rocksalt strontium oxide [Fm-3m]
functional: DFT (PBE)
cell length a: 5.205 angstrom
ρ: 4.880 g/cm3
average nearest-neighbor distance: 2.603 angstrom
separation of the closest pair of atoms: 2.603 angstrom
experiment: a = 5.14 Å, density = 5.1 g/cm³ (cubic, 298 K)

Bi2SSb2SeTe4, atomically thin sheet
functional: SCAN
orientationally averaged effective hole mass (harmonic average): 0.425 m₀
mixing enthalpy ΔH_mix with respect to BiSbSeTe2 and BiSbSTe2 in the same 2D structure: 2.046 meV per atom

CdSnAs2 [R-3m], (11-20) surface, 8.0 Å film
functional: DFT-LDA
density of states within about 0.2 eV of the Fermi energy: 0.432 states/eV per atom

AlAs4Ga3 (010) surface [Cm], 10.2 Å film
functional: DFT (PBE)
E_vac − E_VBM: 5.04 eV

Bi2GeSb2Te7 [P3m1], neutral Ge on the Bi site (Ge_Bi) (site 1 of 2), 36-atom cell, from the pure elements
functional: r2SCAN+rVV10
remark: doubtful: it includes the strain energy of another functional's geometry
formation energy: 1.03 eV

NaPd3 (100) surface [I4/mmm], 3.9 Å film
functional: DFT (PBEsol)
density of states within about 0.2 eV of the Fermi energy: 1.043 states/eV per atom

InGaZnO4 [R3m], (11-20) surface, 6.7 Å film
functional: DFT (PBE)
average nearest-neighbor distance: 1.958 angstrom
film thickness (nucleus to nucleus): 5.276 angstrom
separation of the closest pair of atoms: 1.864 angstrom

AgLi3 [Fm-3m], neutral Li monovacancy (V_Li) (next to 8 Li), 32-atom cell
functional: LAK
density of states within about 0.4 eV of the Fermi energy: 0.331 states/eV per atom

Pt3S2Se4, atomically thin sheet
functional: rev-vdW-DF2
E_vac − E_VBM: 5.80 eV

AlIn5S2Se3Te, atomically thin sheet
functional: DFT (PBEsol)
mean in-plane stiffness (2D Young's modulus): 52.17 N/m

MoSSe [P-6m2], Mo-site Bi (Bi_Mo) (next to 6 S), 1 in 8
functional: rev-vdW-DF2
substitution energy: 5.32 eV

Ge5STe4 [Cm], (010) surface, 6.1 Å film
functional: HSE06@PBE
E_vac − E_VBM: 4.83 eV

BaO6SrZr2 [I-42m]
functional: DFT (PBE)
E_f: -3.28 eV atom⁻¹

Pb4SeSnTe4 [R3m]
functional: PET-OMAD-S (machine-learned potential)
C44: 40.51 GPa
Voigt-Reuss-Hill Poisson ratio ν_VRH: 0.293
polycrystalline longitudinal sound velocity: 2.949 km/s
polycrystalline transverse sound velocity: 1.595 km/s
Debye temperature from elastic wave velocities: 167.1 K

GaAl4P5 [R3m]
functional: DFT (PBE)
cell length a: 3.894 angstrom
c lattice constant: 47.67 angstrom
ρ: 2.647 g/cm3
average nearest-neighbor distance: 2.383 angstrom
separation of the closest pair of atoms: 2.380 angstrom

F2H2KRb3 [I4/mmm], neutral Rb monovacancy (V_Rb) (next to 4 F and 2 H), 32-atom cell
functional: revPBE+D3(BJ)
remark: doubtful: the moment doesn't fit the electron count, so bands are partly filled on this k-mesh
theoretical widest gap in the density of states around E_F: 3.960 eV
theoretical HOMO-LUMO energy gap ΔE_HL: 0.000 eV